DFT results

CdTcO4Cl (#12) | r²SCAN shifted to the HSE06 gap | lowest photon energy with direct absorption coefficient α_dir ≥ 1 μm⁻¹ 3.69 eV | theoretical absorption onset energy minus bandgap 0.17 eV | lowest photon energy with direct absorption coefficient α_dir ≥ 10 μm⁻¹ 4.15 eV | linear absorption coefficient (direct transitions, 589 nm) 0.00 per μm | η_max of an ideal 0.5 μm thick solar cell (direct transitions only) 0.7 %